Computed values

Q: What does SCAN give for a two-dimensional (2D) nanosheet of InRhF6 in #12 (3 layers thick)?
A: The electron affinity is 5.5 eV.